First-principles data

compound, space group, method, bulk modulus B_0 [GPa]
KCa7Si3O12F3, P31c, r²SCAN, 93